Computed values

With scalar-relativistic CCSD(T), we obtain for an isolated pair of neutral Mg and Ni atoms (lowest electronic state found, relative to the separate atoms) (remark: not checked against measurements) an interaction energy at a separation of 0.45 Å of 903.4 eV, an interaction energy at a separation of 0.5 Å of 663.7 eV, an interaction energy at a separation of 0.6 Å of 381.3 eV, an interaction energy at a separation of 0.7 Å of 232.2 eV, an interaction energy at a separation of 0.8 Å of 141.9 eV and an interaction energy at a separation of 0.9 Å of 85.59 eV. Calculations on the N + Ga system (two neutral atoms in free space) (zero of energy at infinitely separated atoms, lowest electronic state obtained) with scalar-relativistic PBE0 (remark: not checked against measurements) yield an interaction energy at a separation of 0.4 Å of 860.4 eV, an interaction energy at a separation of 0.45 Å of 602.9 eV, an interaction energy at a separation of 0.5 Å of 430.7 eV, an interaction energy at a separation of 0.6 Å of 233.4 eV, an interaction energy at a separation of 0.7 Å of 135.0 eV and an interaction energy at a separation of 0.8 Å of 81.21 eV. With scalar-relativistic PBE0, we obtain for the H + Cl system (two neutral atoms in free space) (zero of energy at infinitely separated atoms, lowest electronic state obtained) (remark: not checked against measurements) an interaction energy at a separation of 0.25 Å of 285.5 eV, an interaction energy at a separation of 0.3 Å of 202.4 eV, an interaction energy at a separation of 0.35 Å of 148.0 eV, an interaction energy at a separation of 0.4 Å of 109.5 eV, an interaction energy at a separation of 0.45 Å of 81.01 eV and an interaction energy at a separation of 0.5 Å of 59.64 eV. With scalar-relativistic PBE0, we obtain for an isolated pair of neutral In atoms (lowest electronic state found, relative to the separate atoms) (remark: not checked against measurements) an interaction energy at a separation of 0.8 Å of 671.9 eV, an interaction energy at a separation of 0.9 Å of 424.0 eV, an interaction energy at a separation of 1 Å of 276.0 eV, an interaction energy at a separation of 1.1 Å of 181.6 eV, an interaction energy at a separation of 1.2 Å of 117.2 eV and an interaction energy at a separation of 1.3 Å of 75.53 eV. Calculations on an isolated pair of neutral S and Se atoms (lowest electronic state found, relative to the separate atoms) with scalar-relativistic ωB97M-V (remark: not checked against measurements) yield an interaction energy at a separation of 1.1 Å of 62.35 eV, an interaction energy at a separation of 1.2 Å of 38.95 eV, an interaction energy at a separation of 1.3 Å of 23.02 eV, an interaction energy at a separation of 1.4 Å of 12.43 eV, an interaction energy at a separation of 1.5 Å of 5.565 eV and an interaction energy at a separation of 1.6 Å of 1.228 eV. With scalar-relativistic MP2, we obtain for an isolated pair of neutral H and Nb atoms (lowest electronic state found, relative to the separate atoms) (remark: not checked against measurements) an interaction energy at a separation of 1.2 Å of 1.205 eV, an interaction energy at a separation of 1.3 Å of -0.396 eV and an interaction energy at a separation of 1.4 Å of -1.416 eV. Calculations on the Sr + W system (two neutral atoms in free space) (zero of energy at infinitely separated atoms, lowest electronic state obtained) with scalar-relativistic CCSD(T) (remark: not checked against measurements; lacks spin-orbit coupling, which matters here; less sure, as one determinant describes the pair poorly) yield an interaction energy at a separation of 2.2 Å of 1.481 eV. With scalar-relativistic PBE0, we obtain for an isolated pair of neutral C and Os atoms (lowest electronic state found, relative to the separate atoms) (remark: not checked against measurements) an interaction energy at a separation of 0.2 Å of 7203.5 eV, an interaction energy at a separation of 0.25 Å of 4405.3 eV, an interaction energy at a separation of 0.3 Å of 2876.0 eV, an interaction energy at a separation of 0.35 Å of 1938.6 eV, an interaction energy at a separation of 0.4 Å of 1339.8 eV and an interaction energy at a separation of 0.45 Å of 951.1 eV. With scalar-relativistic PBE0, we obtain for the C + Lu system (two neutral atoms in free space) (zero of energy at infinitely separated atoms, lowest electronic state obtained) (remark: not checked against measurements) an interaction energy at a separation of 0.5 Å of 647.5 eV, an interaction energy at a separation of 0.6 Å of 360.3 eV, an interaction energy at a separation of 0.7 Å of 206.7 eV, an interaction energy at a separation of 0.8 Å of 118.6 eV, an interaction energy at a separation of 0.9 Å of 67.87 eV and an interaction energy at a separation of 1 Å of 38.85 eV. Calculations on an isolated pair of neutral O and Hf atoms (lowest electronic state found, relative to the separate atoms) with scalar-relativistic ωB97M-V (remark: not checked against measurements; lacks spin-orbit coupling, which matters here) yield an interaction energy at a separation of 0.8 Å of 142.3 eV, an interaction energy at a separation of 0.9 Å of 79.61 eV, an interaction energy at a separation of 1 Å of 44.06 eV, an interaction energy at a separation of 1.1 Å of 22.53 eV, an interaction energy at a separation of 1.2 Å of 9.346 eV and an interaction energy at a separation of 1.3 Å of 1.178 eV. With scalar-relativistic r2SCAN, we obtain for the Cu + As system (two neutral atoms in free space) (zero of energy at infinitely separated atoms, lowest electronic state obtained) (remark: not checked against measurements) an interaction energy at a separation of 0.25 Å of 9797.2 eV, an interaction energy at a separation of 0.3 Å of 6449.3 eV, an interaction energy at a separation of 0.35 Å of 4292.6 eV, an interaction energy at a separation of 0.4 Å of 2914.1 eV, an interaction energy at a separation of 0.45 Å of 2058.0 eV and an interaction energy at a separation of 0.5 Å of 1503.0 eV. With scalar-relativistic ωB97M-V, we obtain for an isolated pair of neutral F and Re atoms (lowest electronic state found, relative to the separate atoms) (remark: not checked against measurements; lacks spin-orbit coupling, which matters here) an interaction energy at a separation of 1.4 Å of 3.159 eV, an interaction energy at a separation of 1.5 Å of -0.645 eV and an interaction energy at a separation of 1.6 Å of -2.746 eV. Calculations on an isolated pair of neutral K and Ba atoms (lowest electronic state found, relative to the separate atoms) with scalar-relativistic PBE0 (remark: not checked against measurements) yield an interaction energy at a separation of 1.2 Å of 93.18 eV, an interaction energy at a separation of 1.3 Å of 66.77 eV, an interaction energy at a separation of 1.4 Å of 48.55 eV, an interaction energy at a separation of 1.5 Å of 35.21 eV, an interaction energy at a separation of 1.6 Å of 25.86 eV and an interaction energy at a separation of 1.8 Å of 14.31 eV. With scalar-relativistic LDA, we obtain for the Li + F system (two neutral atoms in free space) (zero of energy at infinitely separated atoms, lowest electronic state obtained) (remark: not checked against measurements) an interaction energy at a separation of 1.2 Å of -4.821 eV. With scalar-relativistic MP2, we obtain for the S + Kr system (two neutral atoms in free space) (zero of energy at infinitely separated atoms, lowest electronic state obtained) (remark: not checked against measurements) an interaction energy at a separation of 0.4 Å of 2119.5 eV, an interaction energy at a separation of 0.45 Å of 1571.4 eV, an interaction energy at a separation of 0.5 Å of 1160.7 eV, an interaction energy at a separation of 0.6 Å of 649.5 eV, an interaction energy at a separation of 0.7 Å of 396.7 eV and an interaction energy at a separation of 0.8 Å of 260.2 eV. Calculations on the B + Ni system (two neutral atoms in free space) (zero of energy at infinitely separated atoms, lowest electronic state obtained) with scalar-relativistic PBE0 (remark: not checked against measurements) yield an interaction energy at a separation of 1.4 Å of -1.774 eV.